Simulation summary

A surface Pt atom (bonded to 9 Pt, and to 2 C of the adsorbate; 0.2 Å above the adsorbate-free surface's top heavy atom) beside intact adsorbed hexafluoroacetylacetone (enol) on bare Pt(111) slab (coverage 0.94 per nm²) was studied in RPBE ΔSCF on r2SCAN+rVV10 geometries (remark: its lab check passed, but had no case like this), where its Pt 4f7/2 binding energy (referenced to the Fermi level, calibrated to one measured line) equals 71.55 eV and its Pt 4f7/2 chemical shift referenced to the substrate's own Pt 4f7/2 line equals 0.49 eV.